Ga₂IrLaPt (P4/nmm, no. 129) by r²SCAN → real part of the dielectric function at 633 nm 0.28, ε2 at 633 nm 21
MgPd₁₅Sb₄ (P4/mmm, no. 123) by r²SCAN → real part of the dielectric function at 633 nm -4.6, ε2 at 633 nm 34